{"compound": "Ag2 As2 Ba1 Sr1", "space_group": "P-3m1, #164", "method": "r2SCAN+rVV10", "mean on-site interatomic force constant (IFC) for Ba [N/m]": 65, "mean on-site interatomic force constant (IFC) for Sr [N/m]": 64, "mean on-site interatomic force constant (IFC) for Ag [N/m]": 69, "mean on-site interatomic force constant (IFC) for As [N/m]": 92}
{"compound": "1T-hafnium(IV) selenide", "method": "r2SCAN+rVV10", "direction-averaged coefficient of linear thermal expansion (CLTE) at 300 K [ppm/°C]": 12.9, "fully quasi-harmonic thermal expansion coefficient at 300 K [ppm/°C]": 14.4, "Grüneisen parameter γ at 300 K": 0.69, "(∂P/∂T)_V at 300 K [MPa/K]": 1.1, "zero-point lattice expansion ΔV/V [% of volume]": 0.31, "V(300 K) [Å³ per atom]": 25.53}